According to r2SCAN molecular dynamics, a primary knock-on oxygen atom in HfO₂ (monoclinic baddeleyite structure, axes a < b < c, β = 99°, bonded to 4 Hf, 192-atom cell at 0 K, kicked along [-1 0.34 0.28], 20° from pointing at a bonded neighbour, on a line that passes 0.7 Å from the Hf atom 2.0 Å ahead, one trajectory after a recoil of 29.7 eV) (remark: the pseudopotentials are a few % off in the closest collision) has a displacement of the primary knock-on atom from its lattice site at 311.86 fs of 3.20 Å, a displacement of the primary knock-on atom from its lattice site at 469.35 fs of 3.21 Å and a displacement of the primary knock-on atom from its lattice site at 701.85 fs of 3.17 Å.
At the r2SCAN molecular dynamics level, a primary knock-on oxygen atom in O₂Si (α-quartz phase, one run, 35.7 eV primary knock-on atom with 2 bonds to Si, 180 atoms, T = 0 K, initial velocity along [-0.37 -0.63 1 -0.83] at 23° to one of its bond vectors, aimed 0.6 Å off the Si atom 1.5 Å ahead) shows a displacement of the primary knock-on atom from its lattice site at 27.61 fs of 2.23 Å, a displacement of the primary knock-on atom from its lattice site at 41.57 fs of 1.89 Å, a displacement of the primary knock-on atom from its lattice site at 61.98 fs of 1.43 Å, a displacement of the primary knock-on atom from its lattice site at 92.8 fs of 2.17 Å, a displacement of the primary knock-on atom from its lattice site at 140.28 fs of 1.92 Å and a displacement of the primary knock-on atom from its lattice site at 209.81 fs of 1.90 Å.
At the r2SCAN molecular dynamics level, a primary knock-on aluminum atom in AlN [P6₃mc] (wurtzite phase, primary knock-on atom with 4 N nearest neighbors, 192-atom simulation cell, T = 0 K, initial velocity ~3° from antiparallel to the vector to one of them, 67° from the vector to a nearest neighbor and 72° from the c-axis, aimed 1.3 Å wide of the Al atom 4.2 Å ahead, one 29.7 eV recoil event) shows a displacement of the primary knock-on atom from its lattice site at 3.86 fs of 0.56 Å, a displacement of the primary knock-on atom from its lattice site at 5.42 fs of 0.77 Å, a displacement of the primary knock-on atom from its lattice site at 7.02 fs of 0.99 Å, a displacement of the primary knock-on atom from its lattice site at 11.18 fs of 1.52 Å, a displacement of the primary knock-on atom from its lattice site at 16.74 fs of 2.13 Å and a displacement of the primary knock-on atom from its lattice site at 24.63 fs of 2.79 Å.
At the r2SCAN molecular dynamics level, a primary knock-on silicon atom in Si [Fd3̄m] (single 20.6 eV recoil along [0.78 0.26 1] in a 144-atom cell at 0 K, 4-fold Si coordination, launched 25° from the vector to a bonded neighbour, initial line of flight passing 0.9 Å from the Si atom 3.7 Å ahead) shows a displacement of the primary knock-on atom from its lattice site at 3.82 fs of 0.45 Å, a displacement of the primary knock-on atom from its lattice site at 4.81 fs of 0.56 Å, a displacement of the primary knock-on atom from its lattice site at 8.03 fs of 0.89 Å, a displacement of the primary knock-on atom from its lattice site at 12.1 fs of 1.19 Å, a displacement of the primary knock-on atom from its lattice site at 16.85 fs of 1.46 Å and a displacement of the primary knock-on atom from its lattice site at 24.37 fs of 1.85 Å.